Calculated properties

initially bare Ge(100), with buckled dimers (p(2×2)), after adsorbing 18.8 O per nm², 1.28 nm² cell
functional: HSE06//r2SCAN+rVV10
remark: a rebuilt layer, which a real surface needn't reach; r2SCAN+rVV10 missed its lab check on level shifts
E_vac(modified) − E_vac(unmodified), each relative to the potential deep in the slab: 1.15 eV

the gas-phase reaction Ir(MeCp)(CO)2 + NH3 → Ir(NH2)(CO)2 + MeCpH
functional: transition-state theory on ωB97M-V//PBE0-D3(BJ)
remark: not checked against measurements; the saddle lies below the separated products; the barrier from the reactants' complex may be much higher
log10(k′/s⁻¹), with k′ the pseudo-first-order rate constant at 100 Pa co-reactant and 200 °C: -12.3
log10(k′/s⁻¹), with k′ the pseudo-first-order rate constant at 100 Pa co-reactant and 300 °C: -9.8
log10(k′/s⁻¹), with k′ the pseudo-first-order rate constant at 100 Pa co-reactant and 400 °C: -8.1

a-In–Ga–Zn–O with cation ratio In:Ga:Zn = 1:3:2, O atom (neighbours Ga at 1.87 Å (which has 3 O), Ga at 1.88 Å (4 O), In at 2.16 Å (5 O); 2.95 Å from the defect) at an O vacancy holding one H (charge 0; as H on metal; the missing O was bonded to 3 Ga; nearest metals Ga at 1.9 Å, Ga at 1.9 Å, Ga at 2.5 Å, Ga at 3.3 Å and Ga at 3.3 Å)
functional: HSE06 on r2SCAN geometries
remark: a learned potential made the glass; this form is never the stable one in HSE06
integrated s spin density within the atom's PAW sphere: 0.010 electrons
on-site p spin magnetisation within the PAW radius: 0.082 electrons

a-In–Ga–Zn–O with cation ratio In:Ga:Zn = 2:3:1, O atom (bonded to 2 In and 1 Ga; 2.82 Å from the defect) at an O vacancy (charge 0; the missing O was bonded to 1 In and 2 Ga; nearest metals Ga at 1.4 Å, Ga at 1.7 Å, In at 2.3 Å, Ga at 3.5 Å and Zn at 3.6 Å)
functional: r2SCAN meta-GGA
remark: such values missed their lab check; a learned potential made the glass
C_Q (e²qQ/h) of ¹⁷O: 4.76 MHz
ηQ: 0.66

wurtzite CoO(0001) with 5.7 bridging OH per nm² (a model of cobalt's native oxide), reaction Ru(tmm)(CO)3 → C7H5O3Ru* + H* (by C-H scission, and then H2O leaves to the gas; Ru(tmm)(CO)3 = tricarbonyl(trimethylenemethane)ruthenium) at a full inhibitor layer of acetylacetone (enol) (bound by Hacac + OH* → C5H7O2* + H2O; 2.8 per nm²), less one molecule per cell,, 1.40 nm² cell
functional: r2SCAN+rVV10
remark: an unconfirmed saddle; other bonds change too
d(H–O) of the reacting pair at the TS: 1.23 Å
d(C–Co) of the reacting pair at the TS: 2.12 Å
d(C–H) of the reacting pair at the TS: 1.43 Å
d(O–Co) of the reacting pair at the TS: 2.90 Å

gaseous MoCl(NCMe), name: (acetonitrile)chloromolybdenum
functional: ωB97M-V//ωB97X-D3(BJ)
remark: a ground state's spin is unsure
Mo 4d character of the orbital vacated on vertical ionization: 49 %
Mo 5s character of the orbital vacated on vertical ionization: 44 %
RMS radius of the orbital vacated by vertical ionization: 1.6 Å

sapphire (Al2O3), C–vacancy complex (C(Al)–V(O)), charge +3, atom: Al with 5 O at 1.75 to 1.97 Å, 2.1 Å from the defect
functional: PBEsol ΔSCF on r2SCAN geometries
remark: such values missed their lab check, which had only other elements
Al 2p core-level binding energy shift from the defect-free crystal: 1.60 eV

transition state of the gas-phase reaction Zr(N(CH3)2)4 + SiH(NH2)3 → ZrH(N(CH3)2)3 + Si(NH2)3(N(CH3)2), singlet path; second reactant: a molecular model of a hydride on nitride; surface modeled: silicon nitride
functional: ωB97X-D3(BJ)
remark: another of the model's groups binds in the highest saddle, which may lie too low
forming Si–N bond length: 1.90 Å
Mayer bond order of the incipient Si···N bond: 0.76